Computed values

| Crystal | Space group | Method | Result |
|---|---|---|---|
| B₂MnRh₅ | Immm, #71 | DFT-r2SCAN | calculated band gap 0.0 eV |
| Al₃Au₂Sr | C2/m, #12 | DFT-r2SCAN | unscreened plasma energy of free electrons 4.53 eV; least unscreened plasma energy over polarisations 3.25 eV; lowest plasmon 13.21 eV; plasmonic quality −ε1/ε2 at 633 nm 0.50; sunlight absorbed by an opaque piece 36 %; daylight through a 10 nm film 36 % |
| Ba₃MgO₉Sn₂ | P3̄m1, #164 | DFT-r2SCAN | nearest neighbours (Sn–O) 2.05 Å; nearest neighbours (Mg–O) 2.09 Å; nearest neighbours (Ba–O) 2.91 Å |
| Co₈Y₃Zr | R3m, #160 | DFT-r2SCAN | electrons per atom (filled shells, Y 4d) 2.4; band centre from the Fermi level (filled shells, Y 4d) -2.46 eV; electrons per atom (filled shells, Zr 4d) 3.1; band centre from the Fermi level (filled shells, Zr 4d) -2.42 eV; electrons per atom (filled shells, Co 3d) 7.8; band centre from the Fermi level (filled shells, Co 3d) -2.21 eV |